Calculated properties

Within r2SCAN+rVV10 with HSE06 band edges, Ca vacancy in Sr2CaP2 (Ibam) (in the growth that favours it most) (remark: further charges may be stable) is found to have a defect formation energy at the valence band maximum (q = +4) of 1.20 eV, a defect formation energy at the valence band maximum (q = +3) of 1.21 eV, a defect formation energy at the valence band maximum (q = +2) of 1.33 eV, a defect formation energy at the valence band maximum (q = +1) of 1.91 eV, a defect formation energy at the valence band maximum (q = 0) of 2.08 eV and a defect formation energy at the valence band maximum (q = -2) of 3.23 eV.